At the LAK with a full core hole on r²SCAN geometries level, an O atom (neighbours Zn at 1.83 Å (which has 3 O), Ga at 1.84 Å (4 O), In at 2.15 Å (6 O); 3.07 Å from the defect) at an O vacancy (charge +2; the missing O was bonded to 1 Ga and 3 Zn; nearest metals Ga at 2.3 Å, Zn at 2.6 Å, Zn at 3.1 Å, Zn at 3.5 Å and Ga at 3.6 Å) in amorphous InGaZnO4 of low density (5.53 g/cm³) (1 eV broadening, energy scale calibrated to ZnO's measured peak) (remark: such values missed their lab check; a learned potential made the glass) shows an O K-edge absorption threshold (taken at a cross-section of 0.25 Mb) of 531.42 eV, an E_centroid (O K-edge XAS, 528–548 eV) of 538.43 eV, an energy position of peak 1 of 2 in the O K-edge X-ray absorption near-edge structure of 534.3 eV and an E_peak (O K-edge XAS, 2nd of 2 peaks) of 537.6 eV.

According to TASK, substitutional Pt_Si near the interface of Si₄O₅N₂ with an Si(001) substrate (depth in Si = 3.4 Å, relative to interface 1) (remark: one site in one model) has a 0/-1 CTL with respect to the VBM of Si of 0.64 eV.

According to binary-encounter-Bethe (BEB) theory on G0W0 levels//ωB97X-D3(BJ), gaseous ZrCp2Me2 (name: bis(cyclopentadienyl)dimethylzirconium) (remark: not checked against measurements) has a total cross section for ionization by electron impact at 10 eV of 1.14 Å², a total cross section for ionization by electron impact at 12 eV of 3.27 Å², a total cross section for ionization by electron impact at 15 eV of 7.64 Å², a total cross section for ionization by electron impact at 20 eV of 15.6 Å², a total cross section for ionization by electron impact at 30 eV of 26.8 Å² and a total cross section for ionization by electron impact at 50 eV of 35.3 Å².

According to optB88-vdW//rev-vdW-DF2, Al(EtCp)I2 adsorbed on Al-terminated Ni2Al3(10-11) (remark: the same calculation in rev-vdW-DF2 missed its lab check on binding energies; an adsorbate's ring lies on the surface, and has nearly left its metal; some starts fell apart, so it may be short-lived) has a harmonic Gibbs free energy of adsorption at 10 Pa and 200 °C of -1.65 eV, a harmonic Gibbs free energy of adsorption at 10 Pa and 300 °C of -1.35 eV and a harmonic Gibbs free energy of adsorption at 10 Pa and 400 °C of -1.06 eV.